Relaxed structures from a DFT study of these cases:
- a regular C-C bond with added 2 H near the interface of SiO2 on the polar faces of 4H-SiC (model 4)
- a regular C-C bond near the interface of SiO2 on the polar faces of 4H-SiC (model 4)

They can include metastable forms and reference structures, such as a clean host or a free molecule. Learned potentials proposed many of the starting structures, and made any amorphous part.

A periodic cell (C92H10O62Si118, charge -2), relaxed in r2SCAN:
282
Lattice="11.0972 0 0 -0.4268 11.089 0 -0.2095 -0.4619 25.8273" pbc="T T T"
C 10.221 9.216 0.545
C 8.89 4.123 0.634
C 1.652 0.396 0.703
C 9.744 1.126 0.709
C 6.717 1.919 0.677
C 0.768 3.331 0.701
C 7.182 9.967 0.676
C 4.186 10.667 0.729
C 3.774 2.577 0.821
C 5.926 4.718 0.803
C 2.952 5.536 0.768
C -0.037 6.282 0.751
C 8.052 7.035 0.781
C 5.076 7.739 0.815
C 2.188 8.562 0.755
Si 6.321 0.153 1.255
Si 0.357 1.61 1.344
Si 8.457 2.374 1.296
Si 10.601 4.572 1.339
Si 1.687 6.79 1.305
Si 9.777 7.522 1.307
Si 0.813 9.748 1.311
Si 8.926 10.462 1.256
Si 3.356 0.844 1.376
Si 2.486 3.821 1.355
Si 7.633 5.307 1.369
Si 4.649 6.01 1.361
Si 6.776 8.241 1.378
Si 5.45 3.059 1.514
Si 3.846 8.973 1.51
C 6.354 0.132 3.185
C 0.373 1.604 3.226
C 8.479 2.352 3.201
C 2.499 3.817 3.247
C 10.613 4.56 3.227
C 1.672 6.793 3.213
C 9.776 7.528 3.208
C 0.805 9.73 3.207
C 8.92 10.464 3.171
C 3.362 0.851 3.259
C 5.484 3.063 3.341
C 7.633 5.296 3.252
C 4.661 6.022 3.256
C 6.783 8.259 3.255
C 3.817 8.991 3.338
Si 9.76 1.105 3.84
Si 7.209 9.99 3.843
Si 1.649 0.367 3.873
Si 6.788 1.834 3.883
Si 3.765 2.579 3.915
Si 0.794 3.329 3.873
Si 8.914 4.064 3.869
Si 5.93 4.803 3.91
Si 2.938 5.545 3.87
Si -0.041 6.292 3.85
Si 8.071 7.029 3.869
Si 5.091 7.748 3.915
Si 2.084 8.502 3.883
Si 10.194 9.247 3.85
Si 4.236 10.731 3.898
C 9.761 1.107 5.731
C 8.915 4.06 5.748
C -0.047 6.286 5.734
C 8.065 7.025 5.746
C 10.192 9.247 5.734
C 7.204 9.987 5.734
C 1.655 0.368 5.753
C 6.785 1.84 5.761
C 3.779 2.583 5.781
C 0.796 3.321 5.754
C 5.929 4.802 5.775
C 2.937 5.546 5.751
C 5.074 7.76 5.78
C 2.077 8.505 5.759
C 4.226 10.73 5.772
Si 8.063 0.612 6.391
Si 5.073 1.36 6.416
Si 2.075 2.093 6.411
Si 10.189 2.826 6.395
Si 7.212 3.568 6.401
Si 4.213 4.311 6.401
Si 1.227 5.05 6.382
Si 9.342 5.79 6.381
Si 6.355 6.531 6.395
Si 3.358 7.268 6.404
Si 0.369 8.011 6.392
Si 8.484 8.755 6.378
Si 5.502 9.493 6.407
Si 2.511 10.23 6.405
Si 10.616 10.97 6.381
C -0.053 -0.113 8.269
C 8.06 0.61 8.276
C 5.075 1.359 8.302
C 2.08 2.1 8.299
C 10.187 2.824 8.29
C 7.211 3.571 8.286
C 4.212 4.308 8.28
C 1.223 5.043 8.265
C 9.335 5.786 8.264
C 6.341 6.535 8.261
C 3.35 7.262 8.287
C 0.368 8.012 8.277
C 8.475 8.758 8.262
C 5.491 9.496 8.301
C 2.507 10.227 8.29
Si 1.658 0.372 8.925
Si 9.757 1.095 8.929
Si 6.791 1.842 8.918
Si 3.794 2.587 8.937
Si 0.794 3.331 8.93
Si 8.919 4.066 8.922
Si 5.923 4.812 8.892
Si 2.927 5.53 8.918
Si -0.05 6.277 8.896
Si 8.045 7.026 8.875
Si 5.058 7.761 8.917
Si 2.079 8.5 8.932
Si 10.186 9.256 8.899
Si 7.204 9.984 8.93
Si 4.205 10.728 8.953
C 8.039 7.033 10.728
C 1.661 0.38 10.794
C 9.752 1.086 10.823
C 6.811 1.84 10.791
C 3.821 2.593 10.829
C 0.79 3.33 10.82
C 8.926 4.072 10.815
C 5.929 4.818 10.752
C 2.923 5.508 10.792
C -0.04 6.278 10.761
C 5.056 7.76 10.788
C 2.093 8.497 10.804
C 10.192 9.262 10.765
C 7.201 9.988 10.821
C 4.203 10.736 10.843
Si 9.763 7.52 11.308
Si 0.361 1.59 11.426
Si 5.563 3.095 11.395
Si 7.628 5.317 11.387
Si 4.622 6.033 11.395
Si 1.667 6.767 11.438
Si 6.763 8.26 11.417
Si 0.813 9.727 11.429
Si 6.346 0.132 11.475
Si 3.354 0.891 11.485
Si 8.506 2.346 11.466
Si 2.512 3.772 11.474
Si 10.624 4.593 11.489
Si 3.797 8.997 11.507
Si 8.908 10.441 11.507
C 9.745 7.508 13.101
C 5.74 3.15 13.243
C 0.332 1.579 13.282
C 7.62 5.345 13.26
C 4.6 6.023 13.265
C 1.685 6.684 13.288
C 6.787 8.248 13.301
C 0.798 9.722 13.277
C 6.353 0.181 13.377
C 3.276 0.952 13.416
C 8.546 2.365 13.385
C 2.471 3.648 13.387
C 3.864 9.033 13.358
H 4.754 2.836 13.502
C 10.589 4.626 13.46
C 8.886 10.408 13.499
Si 8.12 7.052 13.792
Si 1.582 0.305 13.9
Si 5.92 4.867 13.855
Si 2.913 5.438 13.906
Si 5.077 7.744 13.897
Si 9.768 1.072 13.97
Si 6.866 1.884 13.976
Si 0.708 3.304 13.958
Si 8.861 4.143 13.986
Si -0.044 6.49 13.968
Si 10.293 9.054 13.979
Si 7.117 9.95 14.024
Si 4.184 10.759 13.96
C 3.117 2.379 14.156
Si 1.879 8.399 14.251
H 3.994 2.658 14.733
H 2.47 2.191 15.004
C 0.092 7.923 15.224
O 8.346 6.997 15.423
O 5.714 4.928 15.492
O 2.859 5.322 15.543
O 5.354 7.527 15.529
O 1.374 0.429 15.556
O 9.936 1.139 15.629
O 6.959 1.956 15.627
O 0.645 3.041 15.618
O 8.605 4.37 15.621
O 4.253 10.712 15.613
O 6.764 9.877 15.668
Si 0.326 1.526 16.166
H 0.184 8.01 16.294
Si 8.438 5.765 16.463
Si 5.62 6.232 16.475
Si 5.452 10.229 16.583
Si 2.907 5.511 17.126
Si 6.732 1.865 17.212
O 7.037 6.03 17.307
O 9.754 5.755 17.405
O 1.447 6.125 17.527
O 4.325 6.264 17.469
O 6.263 0.371 17.563
O 5.524 2.884 17.566
O 4.88 9.207 17.741
O 0.464 1.482 17.762
O 3.178 4.14 17.965
O 8.01 2.052 18.224
Si -0.034 6.217 18.202
Si 4.478 3.452 18.649
O -0.372 7.758 18.61
Si 0.217 0.889 19.228
O 10.486 10.392 19.163
Si 4.581 9.621 19.281
O 3.931 -0.268 19.453
O 3.792 2.285 19.491
O 0.057 5.238 19.524
Si -0.024 8.96 19.623
O 5.404 4.327 19.68
O 1.579 9.016 19.748
Si 8.489 1.982 19.782
O 10.106 1.78 19.861
O 5.953 9.99 20.002
O 1.592 0.964 20.089
Si 3.211 0.976 20.176
O 2.265 6.47 20.217
O 4.03 8.367 20.162
O 7.925 3.388 20.41
Si 2.533 8.026 20.599
O 7.929 0.771 20.724
Si 1.091 5.458 20.726
Si 6.44 3.899 20.858
O 8.255 9.286 20.935
O -0.51 8.519 21.111
Si 7.058 10.349 21.075
O 1.812 4.158 21.384
O 5.799 2.61 21.593
O 8.583 6.764 21.726
O 3.641 1.083 21.751
Si 9.158 8.277 21.802
O 6.544 5.151 21.876
O 0.401 6.184 22.003
O 2.155 8.217 22.183
Si 4.566 2.164 22.513
O 6.55 10.079 22.596
Si 7.497 6.114 22.747
O 3.776 3.51 22.948
Si 2.437 4.377 22.885
Si 1.391 7.032 23.004
O 2.613 5.957 23.281
O 6.639 7.384 23.369
O 9.183 8.58 23.408
Si 6.248 8.953 23.729
O 5.204 1.545 23.878
O 8.25 5.178 23.879
O 4.64 9.036 23.935
O 7.651 2.557 24.035
O 2.974 -0.34 24.132
O 1.009 1.44 24.1
O 10.119 3.242 24.082
O 1.455 3.941 24.065
O 0.329 7.476 24.145
O -0.014 10.069 24.066
Si 10.38 8.689 24.512
Si 8.655 3.731 24.575
Si 1.48 0.011 24.679
Si 0.474 2.849 24.688
Si 6.272 2.28 24.856
Si 3.469 9.629 24.87
O 7.039 9.475 25.043
O 5.745 3.843 25.207
O 2.453 8.334 25.183
H 9.542 0.674 25.437
H 2.778 5.084 25.505
H -0.248 5.804 25.484
H 7.806 6.574 25.518
H 4.806 7.282 25.55
H 3.627 2.126 25.555

A periodic cell (C92H10O62Si118, charge -2), relaxed in r2SCAN:
282
Lattice="11.0972 0 0 -0.4268 11.089 0 -0.2095 -0.4619 25.8273" pbc="T T T"
C 10.209 9.211 0.541
C 8.882 4.114 0.639
C 1.643 0.389 0.697
C 9.733 1.119 0.706
C 6.708 1.913 0.677
C 0.761 3.327 0.696
C -0.049 6.275 0.748
C 7.173 9.956 0.685
C 4.177 10.661 0.73
C 3.765 2.571 0.816
C 5.917 4.711 0.799
C 2.941 5.529 0.766
C 8.039 7.028 0.78
C 5.067 7.732 0.816
C 2.179 8.556 0.753
Si 6.311 0.148 1.254
Si 0.347 1.605 1.335
Si 8.446 2.367 1.296
Si 10.591 4.565 1.337
Si 1.674 6.783 1.299
Si 9.763 7.516 1.301
Si 0.8 9.743 1.303
Si 8.916 10.456 1.255
Si 3.345 0.839 1.37
Si 2.476 3.814 1.351
Si 7.622 5.3 1.367
Si 4.639 6.002 1.357
Si 6.765 8.233 1.383
Si 5.44 3.053 1.509
Si 3.837 8.967 1.508
C 6.341 0.128 3.184
C 0.356 1.598 3.219
C 8.462 2.348 3.201
C 2.482 3.812 3.243
C 10.595 4.556 3.224
C 1.655 6.789 3.207
C 9.757 7.523 3.203
C 0.788 9.725 3.2
C 8.906 10.461 3.17
C 3.347 0.846 3.253
C 5.469 3.059 3.337
C 7.616 5.292 3.251
C 4.647 6.015 3.252
C 6.768 8.255 3.257
C 3.802 8.986 3.336
Si 9.742 1.104 3.837
Si -0.062 6.29 3.844
Si 10.176 9.238 3.844
Si 7.195 9.986 3.844
Si 1.634 0.363 3.862
Si 6.77 1.832 3.886
Si 3.751 2.573 3.91
Si 0.775 3.324 3.867
Si 8.894 4.061 3.871
Si 5.916 4.797 3.91
Si 2.924 5.541 3.863
Si 8.053 7.023 3.87
Si 5.077 7.741 3.912
Si 2.067 8.498 3.878
Si 4.221 10.727 3.894
C 1.633 0.368 5.74
C 9.737 1.106 5.725
C 0.773 3.322 5.742
C 8.892 4.057 5.749
C 2.919 5.543 5.741
C -0.07 6.285 5.727
C 8.043 7.02 5.747
C 2.059 8.504 5.748
C 10.171 9.244 5.725
C 7.189 9.988 5.731
C 6.766 1.839 5.764
C 3.763 2.579 5.772
C 5.913 4.799 5.774
C 5.063 7.754 5.772
C 4.212 10.728 5.764
Si 8.041 0.613 6.406
Si 5.056 1.357 6.422
Si 2.055 2.098 6.399
Si 10.167 2.825 6.395
Si 7.191 3.564 6.415
Si 4.197 4.307 6.399
Si 1.207 5.049 6.374
Si 9.321 5.784 6.384
Si 6.334 6.523 6.409
Si 3.345 7.269 6.389
Si 0.351 8.011 6.381
Si 8.463 8.752 6.377
Si 5.489 9.489 6.401
Si 2.495 10.232 6.39
Si 10.591 10.97 6.377
C 1.204 5.051 8.248
C 11.013 -0.11 8.254
C 8.033 0.617 8.292
C 5.054 1.357 8.303
C 2.055 2.11 8.272
C 10.162 2.825 8.286
C 7.188 3.566 8.3
C 4.198 4.305 8.27
C 9.311 5.783 8.264
C 6.319 6.522 8.279
C 3.341 7.272 8.263
C 0.346 8.015 8.263
C 8.456 8.753 8.256
C 5.486 9.489 8.282
C 2.494 10.238 8.265
Si 1.63 0.386 8.891
Si 9.731 1.101 8.946
Si 3.766 2.586 8.939
Si 0.769 3.336 8.916
Si 8.894 4.06 8.941
Si 5.898 4.792 8.93
Si 2.917 5.537 8.883
Si -0.075 6.276 8.884
Si 8.024 7.023 8.885
Si 5.045 7.768 8.917
Si 2.065 8.513 8.893
Si 10.159 9.26 8.887
Si 7.189 9.986 8.937
Si 4.205 10.716 8.941
Si 6.756 1.848 8.967
C 1.623 0.398 10.731
C 2.915 5.533 10.735
C -0.075 6.279 10.746
C 8.017 7.027 10.738
C 10.159 9.265 10.749
C 9.72 1.103 10.84
C 6.749 1.854 10.844
C 3.754 2.576 10.808
C 0.755 3.35 10.791
C 8.894 4.068 10.831
C 5.892 4.786 10.799
C 5.037 7.771 10.793
C 2.059 8.514 10.755
C 7.192 9.989 10.823
C 4.213 10.706 10.808
Si 1.644 6.772 11.346
Si 9.738 7.528 11.314
Si 0.348 1.61 11.411
Si 2.478 3.81 11.415
Si 7.596 5.303 11.409
Si 4.611 6.034 11.394
Si 6.753 8.266 11.421
Si 0.779 9.772 11.358
Si 6.331 0.135 11.496
Si 3.335 0.833 11.473
Si 8.447 2.348 11.533
Si 5.439 3.057 11.54
Si 10.592 4.59 11.491
Si 3.743 8.992 11.481
Si 8.892 10.456 11.513
C 9.732 7.525 13.122
C 3.291 0.622 13.227
C 1.657 6.755 13.181
C 0.742 9.767 13.189
C 0.352 1.612 13.263
C 2.403 3.884 13.278
C 7.606 5.352 13.275
C 4.593 6.053 13.258
C 6.763 8.26 13.308
C 6.327 0.12 13.379
C 8.486 2.353 13.443
C 5.579 3.176 13.368
C 3.728 8.914 13.427
C 10.586 4.632 13.488
C 8.897 10.423 13.53
H 3.142 3.172 13.653
Si 1.66 0.367 13.835
Si 8.102 7.054 13.798
Si 0.773 3.32 13.947
Si 5.891 4.876 13.857
Si 2.897 5.553 13.853
Si -0.028 6.493 13.916
Si 5.067 7.721 13.913
Si 1.862 8.459 13.908
Si 10.299 9.1 13.934
Si 4.148 10.688 13.933
Si 9.779 1.119 14
Si 8.831 4.124 14.013
Si 7.114 9.965 14.043
Si 6.696 1.847 14.191
H 4.067 1.923 14.505
C 4.992 2.457 14.647
C 0.34 8.015 15.153
O 8.428 7.046 15.42
O 1.517 0.438 15.505
H 4.944 3.127 15.491
O 5.782 5.054 15.5
O 2.862 5.513 15.496
O 10.088 1.161 15.635
O 0.849 3.039 15.595
O 5.337 7.598 15.552
O 4.203 10.51 15.592
O 8.614 4.419 15.65
O 6.785 9.877 15.692
O 7.401 1.83 15.753
Si 0.492 1.531 16.138
H 0.344 8.067 16.235
Si 8.471 5.817 16.476
Si 5.66 6.318 16.505
Si 5.435 10.18 16.574
Si 2.977 5.514 17.09
Si 6.877 1.775 17.255
O 7.086 6.14 17.329
O 9.812 5.815 17.393
O 6.143 0.373 17.523
O 4.356 6.311 17.489
O 5.777 2.922 17.611
O 1.514 6.078 17.56
O 0.58 1.487 17.744
O 3.341 4.1 17.816
O 4.957 9.165 17.795
Si 0.029 6.241 18.205
O 8.09 1.808 18.352
Si 4.615 3.445 18.59
O -0.257 7.803 18.572
Si 0.299 0.92 19.213
O -0.544 10.421 19.171
Si 4.637 9.661 19.305
O 3.942 -0.267 19.402
O 3.892 2.288 19.425
O 0.086 5.292 19.547
Si 0.034 8.986 19.627
O 5.455 4.344 19.681
O 1.63 9.053 19.819
O 10.213 1.809 19.892
Si 8.587 1.932 19.878
O 5.969 10.163 20.032
O 1.665 1.009 20.08
Si 3.279 1.002 20.127
O 4.097 8.433 20.245
O 2.319 6.513 20.251
O 7.98 3.362 20.414
Si 1.135 5.5 20.738
Si 2.595 8.065 20.655
Si 6.493 3.887 20.845
O 8.105 0.754 20.906
O 8.21 9.207 20.923
O -0.512 8.515 21.085
Si 7.1 10.356 21.124
O 1.849 4.188 21.38
O 5.849 2.603 21.587
O 3.699 1.091 21.709
O 8.624 6.724 21.74
Si 9.168 8.248 21.786
O 6.581 5.128 21.88
O 0.439 6.208 22.022
O 2.195 8.229 22.239
Si 4.603 2.167 22.492
O 6.568 10.055 22.628
Si 7.521 6.094 22.753
O 3.806 3.511 22.933
Si 2.466 4.377 22.884
Si 1.421 7.038 23.04
O 2.635 5.951 23.317
O 6.654 7.361 23.373
O 9.192 8.571 23.392
Si 6.257 8.924 23.742
O 5.213 1.54 23.868
O 8.26 5.17 23.901
O 7.658 2.546 24.045
O 4.648 9.014 23.952
O 2.977 -0.349 24.13
O 1.006 1.429 24.098
O 10.126 3.241 24.085
O 1.477 3.919 24.053
O -0.011 10.058 24.062
O 0.335 7.468 24.168
Si 10.377 8.681 24.506
Si 8.661 3.72 24.582
Si 1.48 0.001 24.672
Si 0.482 2.843 24.68
Si 6.272 2.274 24.853
Si 3.471 9.62 24.868
O 7.048 9.441 25.059
O 5.74 3.835 25.205
O 2.452 8.325 25.189
H 9.527 0.668 25.434
H 3.62 2.123 25.549
H 2.768 5.076 25.503
H -0.263 5.795 25.481
H 7.786 6.57 25.517
H 4.799 7.274 25.551

A periodic cell (C92H10O62Si118, charge +2), relaxed in r2SCAN:
282
Lattice="11.0972 0 0 -0.4268 11.089 0 -0.2095 -0.4619 25.8273" pbc="T T T"
C 10.21 9.209 0.55
C 8.88 4.117 0.648
C 1.64 0.39 0.709
C 9.733 1.121 0.718
C 6.71 1.915 0.696
C 0.758 3.327 0.708
C 7.171 9.963 0.682
C 4.175 10.662 0.742
C 3.764 2.572 0.831
C 5.915 4.714 0.812
C 2.941 5.531 0.776
C -0.049 6.277 0.76
C 8.04 7.03 0.792
C 5.065 7.734 0.825
C 2.176 8.557 0.763
Si 6.31 0.15 1.255
Si 0.346 1.606 1.34
Si 8.448 2.369 1.3
Si 10.589 4.567 1.338
Si 1.674 6.785 1.301
Si 9.764 7.517 1.306
Si 0.799 9.744 1.307
Si 8.916 10.457 1.251
Si 3.343 0.839 1.373
Si 2.474 3.815 1.353
Si 7.622 5.302 1.371
Si 4.639 6.005 1.359
Si 6.765 8.237 1.378
Si 5.44 3.055 1.517
Si 3.836 8.968 1.512
C 6.343 0.128 3.199
C 0.358 1.599 3.234
C 8.466 2.349 3.216
C 10.597 4.558 3.237
C 1.656 6.79 3.22
C 9.759 7.524 3.218
C 0.789 9.725 3.216
C 8.907 10.461 3.182
C 3.349 0.846 3.267
C 2.484 3.813 3.256
C 7.619 5.294 3.265
C 4.649 6.017 3.266
C 6.77 8.257 3.267
C 3.803 8.985 3.349
C 5.471 3.06 3.353
Si 9.745 1.103 3.834
Si -0.059 6.291 3.842
Si 10.178 9.239 3.844
Si 7.197 9.986 3.841
Si 1.636 0.362 3.86
Si 6.774 1.833 3.881
Si 3.753 2.573 3.906
Si 0.777 3.325 3.863
Si 8.898 4.062 3.868
Si 5.919 4.799 3.906
Si 2.926 5.542 3.859
Si 8.056 7.025 3.868
Si 5.079 7.743 3.909
Si 2.069 8.498 3.877
Si 4.223 10.726 3.889
C 9.745 1.104 5.744
C -0.065 6.285 5.745
C 10.176 9.244 5.746
C 7.194 9.986 5.75
C 1.638 0.366 5.758
C 6.773 1.838 5.777
C 3.767 2.579 5.787
C 0.778 3.322 5.758
C 8.898 4.058 5.765
C 5.918 4.801 5.788
C 2.922 5.544 5.755
C 8.048 7.021 5.765
C 5.067 7.755 5.79
C 2.064 8.503 5.768
C 4.215 10.725 5.779
Si 8.048 0.611 6.396
Si 5.063 1.353 6.405
Si 2.057 2.095 6.387
Si 10.172 2.825 6.387
Si 7.197 3.565 6.402
Si 4.202 4.31 6.384
Si 1.211 5.049 6.368
Si 9.326 5.785 6.379
Si 6.341 6.525 6.403
Si 3.349 7.268 6.386
Si 0.356 8.011 6.379
Si 8.469 8.751 6.377
Si 5.492 9.489 6.398
Si 2.499 10.23 6.386
Si 10.599 10.968 6.375
C 11.027 -0.113 8.281
C 8.043 0.613 8.306
C 5.063 1.349 8.31
C 2.061 2.105 8.285
C 10.171 2.825 8.305
C 7.196 3.567 8.311
C 4.204 4.307 8.276
C 1.211 5.049 8.268
C 9.32 5.785 8.284
C 6.327 6.526 8.298
C 3.347 7.268 8.286
C 0.354 8.013 8.286
C 8.464 8.751 8.284
C 5.489 9.49 8.309
C 2.499 10.231 8.291
Si 1.643 0.382 8.886
Si 9.742 1.098 8.928
Si 6.768 1.845 8.932
Si 3.777 2.584 8.884
Si 0.779 3.335 8.9
Si 8.903 4.064 8.923
Si 5.906 4.796 8.901
Si 2.922 5.533 8.872
Si -0.067 6.277 8.878
Si 8.032 7.02 8.887
Si 5.051 7.767 8.911
Si 2.07 8.503 8.891
Si 10.169 9.255 8.889
Si 7.197 9.983 8.928
Si 4.204 10.713 8.93
C 1.649 0.397 10.772
C 6.766 1.848 10.844
C 3.78 2.579 10.771
C 0.775 3.343 10.821
C 8.904 4.07 10.849
C 5.897 4.79 10.802
C 2.924 5.521 10.762
C -0.062 6.278 10.772
C 8.024 7.018 10.771
C 5.045 7.771 10.822
C 2.068 8.498 10.79
C 10.174 9.261 10.782
C 7.195 9.986 10.845
C 9.734 1.096 10.854
C 4.201 10.709 10.852
Si 9.745 7.521 11.329
Si 3.358 0.882 11.424
Si 0.351 1.604 11.399
Si 5.459 3.063 11.437
Si 2.512 3.787 11.382
Si 7.595 5.297 11.412
Si 4.62 6.036 11.38
Si 1.652 6.757 11.357
Si 6.764 8.261 11.429
Si 0.796 9.76 11.361
Si 6.34 0.125 11.48
Si 8.467 2.346 11.483
Si 10.605 4.593 11.465
Si 3.75 8.984 11.48
Si 8.898 10.449 11.505
C 1.681 6.706 13.239
C 9.74 7.52 13.155
C 0.836 9.816 13.218
C 0.334 1.616 13.291
C 2.614 3.67 13.318
C 7.555 5.284 13.32
C 4.595 6.037 13.273
C 6.77 8.252 13.331
C 6.336 0.131 13.389
C 3.393 1.04 13.352
C 8.448 2.359 13.42
C 5.298 3.02 13.372
C 10.629 4.621 13.516
C 3.726 8.985 13.477
C 8.905 10.418 13.552
C 3.767 2.574 13.79
Si 0.825 3.303 13.835
Si 2.921 5.471 13.778
Si 8.09 7.03 13.83
Si 1.672 0.43 13.855
Si 5.812 4.777 13.879
Si 5.084 7.728 13.933
Si 10.331 9.12 13.944
Si 9.746 1.102 13.993
Si 6.716 1.861 14.024
Si 8.839 4.105 14.015
Si -0.025 6.503 13.957
Si 1.898 8.454 13.956
Si 4.183 10.767 13.985
Si 7.119 9.949 14.075
H 3.745 2.578 14.884
C 0.364 8.037 15.173
O 8.431 6.973 15.446
O 1.521 0.505 15.523
O 10.02 1.188 15.648
H 4.026 4.846 15.567
O 5.52 4.902 15.552
O 3.047 5.211 15.581
O 5.373 7.5 15.554
O 4.228 10.707 15.628
O 6.903 1.951 15.654
O 0.804 3.036 15.666
O 8.609 4.329 15.651
O 6.738 9.875 15.701
Si 0.404 1.41 16.235
H 0.398 3.753 16.181
H 0.346 8.109 16.254
Si 8.472 5.731 16.485
Si 5.629 6.25 16.545
Si 5.427 10.239 16.63
Si 6.701 1.873 17.259
Si 2.918 5.532 17.285
O 7.053 5.983 17.29
O 9.821 5.699 17.365
O 1.411 6.075 17.411
O 4.317 6.319 17.516
O 6.227 0.381 17.594
O 5.483 2.892 17.582
O 4.85 9.196 17.747
O 0.538 1.462 17.8
O 3.185 4.147 18.029
O 7.997 2.066 18.225
Si -0.03 6.218 18.24
O -0.355 7.762 18.554
Si 4.481 3.412 18.735
O 10.485 10.375 19.137
Si 0.218 0.86 19.29
Si 4.579 9.6 19.316
O 3.928 -0.292 19.479
O 3.743 2.245 19.501
O 0.09 5.207 19.506
Si -0.027 8.946 19.628
O 5.402 4.309 19.72
O 1.576 8.996 19.73
O 10.099 1.778 19.831
Si 8.475 1.975 19.801
O 5.97 9.957 19.987
O 1.581 0.921 20.146
O 2.242 6.46 20.148
Si 3.205 0.934 20.232
O 4.025 8.328 20.155
O 7.922 3.382 20.42
Si 2.524 8.007 20.6
O 7.921 0.753 20.711
Si 1.109 5.435 20.742
Si 6.444 3.878 20.914
O 8.272 9.289 20.933
O 10.571 8.463 21.081
Si 7.059 10.329 21.085
O 1.848 4.145 21.378
O 5.796 2.568 21.595
O 8.556 6.749 21.721
O 3.647 1.053 21.787
Si 9.144 8.254 21.806
O 6.532 5.129 21.917
O 0.407 6.166 21.995
O 2.142 8.189 22.17
Si 4.575 2.137 22.547
O 6.538 10.061 22.594
Si 7.488 6.108 22.774
Si 2.454 4.359 22.899
O 3.791 3.492 22.958
Si 1.388 7.011 23.018
O 2.618 5.945 23.276
O 6.632 7.379 23.387
O 9.183 8.562 23.405
Si 6.236 8.945 23.741
O 5.211 1.522 23.904
O 8.251 5.181 23.901
O 4.629 9.029 23.945
O 7.647 2.555 24.044
O 2.967 -0.345 24.141
O 0.995 1.431 24.104
O 10.116 3.247 24.09
O 1.458 3.929 24.065
O 0.322 7.456 24.148
O -0.015 10.053 24.067
Si 10.375 8.677 24.513
Si 8.652 3.729 24.584
Si 1.469 0.003 24.68
Si 0.468 2.843 24.689
Si 6.275 2.274 24.872
Si 3.46 9.625 24.878
O 7.03 9.475 25.052
O 5.737 3.833 25.221
O 2.442 8.329 25.198
H 9.528 0.673 25.445
H 2.768 5.078 25.513
H -0.264 5.797 25.492
H 7.792 6.568 25.528
H 3.621 2.123 25.565
H 4.795 7.278 25.559
